Computed values

MoWTe4 (Pmmn), 2D sheet, thickness 1 layer; HSE06@PBE; ionization potential 4.87 eV
(11-20) AlGaO3 surface (R3c), 9.8 Å thick layer; HSE06@PBE; ionization potential 8.40 eV
wurtzite AlAs (P63mc), (10-10) surface, 3.4 Å film; RPBE; ionization potential 5.52 eV [observed: AlAs (F-43m): ionisation energy 6 eV]
(11-20) Pb2TeS surface (R-3m), 8.7 Å thick layer; hybrid DFT (HSE06); ionization potential 5.04 eV
(11-20) potassium yttrium tetrafluoride surface (R-3m), 5.9 Å thick layer; DFT (LDA); ionization potential 7.77 eV
(11-20) AlGaN2 surface (P3m1), 7.9 Å thick layer; DFT (LDA); ionization potential 5.98 eV
(11-20) AlInScN3 surface (P3m1), 9.4 Å thick layer; DFT-PBEsol; ionization potential 4.24 eV
(0001) corundum-type gallia surface, 9.1 Å thick layer; revTPSS; ionization potential 6.88 eV